1. CoPt8 (I4/mmm), (100) surface, 4.1 Å film: vdW-DF2 (remark: doubtful: it includes the strain energy of another functional's geometry) surface energy σ 1.27 J m-2
2. TaTi<sub>2</sub>Si<sub>3</sub> (#10), (100) facet, t<sub>film</sub> = 8.4 Å: TM (remark: doubtful: it includes the strain energy of another functional's geometry) surface energy σ 2.22 J m-2